DFT results

| compound | symmetry | method | ΔHf [eV atom⁻¹] |
|---|---|---|---|
| C11H14N4 | #2 | r2SCAN+rVV10 | -0.05 |
| Rb2Cu2Cl5 | Ima2 | r2SCAN+U+rVV10 | -1.42 |
| Ti13Si3 | #25 | r²SCAN | -0.33 |
| Hf4CoGe | #124 | r²SCAN | -0.43 |